{"compound": "Na2Pb3ZrS6", "space_group": "C2/m", "method": "r2SCAN", "CB effective mass m_e* at 16° from the a* direction [m_0]": 0.87, "effective mass of electrons at an angle of 16° to the crystallographic c axis [m_0]": 1.2, "b-axis electron effective mass [m_0]": 1.3}
{"compound": "NaH2PO4·H2O", "space_group": "Pna21", "method": "r2SCAN", "44 component of the elastic stiffness tensor in Voigt notation [GPa]": 18.1, "55 component of the elastic stiffness tensor in Voigt notation [GPa]": 15.5, "66 component of the elastic stiffness tensor in Voigt notation [GPa]": 15.3}
{"compound": "Sc6IrZn5", "space_group": "Cmmm", "method": "r2SCAN", "remark": "metallic, and in good metals electrons carry most of the heat", "K/G": 1.73, "longitudinal sound velocity [km s⁻¹]": 5.22, "shear sound velocity [km s⁻¹]": 2.98, "v_m [km s⁻¹]": 3.31, "Θ_D [K]": 376, "lower limit of lattice thermal conductivity [W/mK]": 0.90}
{"compound": "Rb3Ho3PaS8", "space_group": "R-3m", "method": "r2SCAN+rVV10", "electron band mass [m_0]": 0.78}
{"compound": "La3Zn2Sn", "space_group": "P-3m1", "method": "r2SCAN", "L*": 80, "a*": -1, "CIE b*": 1, "chroma in the CIE L*a*b* colour space": 2}
{"compound": "CaPtGa3", "space_group": "Cmcm", "method": "r2SCAN", "imaginary part of the interband dielectric function at 3 eV": 13, "imaginary part of the interband dielectric function at 5 eV": 6.7}
{"compound": "PdCuSn2", "space_group": "P-3m1", "method": "r2SCAN", "V_zz at the Pd nucleus [×10²¹ V/m²]": -6.79, "EFG asymmetry parameter η at the Pd site": 0.00, "absolute value of the nuclear quadrupole coupling constant of palladium [MHz]": 108, "highest Pd NQR frequency [MHz]": 32.5, "V_zz at the Cu nucleus [×10²¹ V/m²]": -4.84, "EFG asymmetry parameter η at the Cu site": 0.00}
{"compound": "Ba4Mn3O7(BO3)", "space_group": "Amm2", "method": "HSE06", "calculated direct gap E_g^dir [eV]": 2.54}
{"compound": "Y2Pd3AuSi4", "space_group": "P-4m2", "method": "r2SCAN", "ε_1 at 633 nm": -0.86, "imaginary permittivity ε″ at 633 nm": 13}
{"compound": "C22H24CoN4O8", "space_group": "P-1", "method": "r2SCAN+rVV10", "energy separation between the spin-up and spin-down valence band maxima [eV]": 0.47, "spin splitting between the conduction band edges [eV]": 0.78}
{"compound": "Sr2MgGa4Ge3", "space_group": "P-4m2", "method": "r2SCAN", "calculated energy band gap [eV]": 0.00}
{"compound": "Cu2ZnSnTe2Se2", "space_group": "C2", "method": "r2SCAN+rVV10", "46 component of the elastic stiffness tensor in Voigt notation [GPa]": 0.3}
{"compound": "BaSn2BrF5", "space_group": "P4/nmm", "method": "r2SCAN", "E_above_hull [meV per atom]": 0.0, "atomisation energy per atom [eV atom⁻¹]": 4.37, "mass per unit volume [g/cm³]": 5.55, "heat of formation with spin-orbit effects included [eV atom⁻¹]": -2.774}
{"compound": "C6H4N2O5", "space_group": "P212121", "method": "r2SCAN+rVV10", "distance between the nearest hydrogen and oxygen atoms [Å]": 1.02, "distance between the nearest carbon and hydrogen atoms [Å]": 1.08, "distance between the nearest carbon and oxygen atoms [Å]": 1.21, "distance between the nearest oxygen and nitrogen atoms [Å]": 1.23, "distance between the nearest carbon and nitrogen atoms [Å]": 1.35}
{"compound": "Ti2NiN", "space_group": "Cmcm", "method": "r2SCAN", "⟨V_Bader⟩(Ti) [Å³]": 9.6, "⟨V_Bader⟩(Ni) [Å³]": 16.1, "⟨V_Bader⟩(N) [Å³]": 11.1}
{"compound": "ordered LiBa0.5Sr0.5H3", "space_group": "Fm-3m", "method": "r2SCAN", "mean atoms-in-molecules (AIM) charge on Li [e]": 0.86, "mean atoms-in-molecules (AIM) charge on Ba [e]": 1.36, "mean atoms-in-molecules (AIM) charge on Sr [e]": 1.51, "mean atoms-in-molecules (AIM) charge on H [e]": -0.77}
{"compound": "GdY2Mg3ZnTl2", "space_group": "Amm2", "method": "r2SCAN", "N(E_F) including spin-orbit coupling [per eV per atom]": 0.38}
{"compound": "La3CuGe3", "space_group": "Imm2", "method": "r2SCAN", "distance between the nearest copper and germanium atoms [Å]": 2.37, "shortest Ge–Ge bond length [Å]": 2.62, "distance between the nearest lanthanum and copper atoms [Å]": 3.10, "distance between the nearest lanthanum and germanium atoms [Å]": 3.16}
{"compound": "La2Ni8RhAl", "space_group": "Cmmm", "method": "r2SCAN", "maximum ρλ over the transport axes [×10⁻¹⁶ Ω m²]": 17.8, "transport spin polarization P_t [%]": -2}
{"compound": "RbHgGa2I8", "space_group": "P-3", "method": "r2SCAN+rVV10", "hole effective mass m_h* in the (001) plane [m_0]": 2.6, "m_h* (∥ c) [m_0]": 6.5}
{"compound": "Mg2Mn(PO4)2", "space_group": "P21/c", "method": "r2SCAN+U", "11 component of the elastic stiffness tensor in Voigt notation [GPa]": 168, "12 component of the elastic stiffness tensor in Voigt notation [GPa]": 59.9, "13 component of the elastic stiffness tensor in Voigt notation [GPa]": 57.9, "22 component of the elastic stiffness tensor in Voigt notation [GPa]": 131, "23 component of the elastic stiffness tensor in Voigt notation [GPa]": 41.7, "33 component of the elastic stiffness tensor in Voigt notation [GPa]": 103}
{"compound": "AsTe2", "space_group": "P-3m1", "method": "r2SCAN+rVV10", "cell volume per atom [Å3/atom]": 27.6}
{"compound": "PdAg4Au5", "space_group": "P-1", "method": "r2SCAN", "mean atoms-in-molecules (AIM) charge on Pd [e]": -0.06, "mean atoms-in-molecules (AIM) charge on Ag [e]": 0.20, "mean atoms-in-molecules (AIM) charge on Au [e]": -0.14}
{"compound": "LiCa4Ag3", "space_group": "Pmm2", "method": "r2SCAN", "⟨V_Bader⟩(Li) [Å³]": 4.3, "⟨V_Bader⟩(Ca) [Å³]": 18.0, "⟨V_Bader⟩(Ag) [Å³]": 46.3}